According to HSE06, a La2Zr3Zn2(11-20) slab (R3m) (film thickness 7.6 Å) has a calculated band gap of 0.00 eV.
At the HSE06 level, a TiTa2Nb6(001) slab (C2/m) (film thickness 15.1 Å) shows a calculated band gap of 0.00 eV.
According to rVV10, a sheet of CrGaSe3 (P21/m) (2 layers) has a calculated band gap of 0.56 eV.
At the HSE06 level, Mg3Y3PtSi2 (P-62m) shows a calculated band gap of 0.00 eV.